Computed values

## Pd3Au3In2 (space group Pmmm, #47)
r2SCAN results
remark: metallic, and in good metals electrons carry most of the heat
Pugh's ratio B/G: 4.35
speed of sound (longitudinal): 3.72 km/s
transverse sound velocity: 1.56 km/s
Debye sound velocity vD: 1.77 km/s
Debye temperature: 205 K
κ_min: 0.58 W/(m K)

## CaIrGaSn (space group C2/m)
r2SCAN results
remark: metallic, and in good metals electrons carry most of the heat
Pugh's ratio B/G: 1.89
speed of sound (longitudinal): 3.93 km/s
transverse sound velocity: 2.19 km/s
Debye sound velocity vD: 2.44 km/s
Debye temperature: 264 K
κ_min: 0.61 W/(m K)